Computed values

WMnP<sub>2</sub> in P6<sub>3</sub>/mmc, No. 194
functional: r2SCAN meta-GGA
magnetic moment: 0.00 μB per atom

Zr<sub>5</sub>Al in Cmmm, No. 65
functional: r2SCAN meta-GGA
magnetic moment: 0.00 μB per atom